Simulation summary

At the r²SCAN on HSE06 geometries level, the N-H pair (N(As)–Hᵢ) in GaAs (charge 0, spin 1/2, about C3v symmetry, nucleus: H with 1 N at 1.04 Å, part of the defect, 2.19 Å from the atom with the most spin) shows a ¹H Fermi contact coupling of -28.6 MHz, an axial component b of the ¹H hyperfine tensor (with A∥ = a + 2b) of 23.2 MHz and a net unpaired spin inside the atomic Voronoi polyhedron of 0.187 electrons.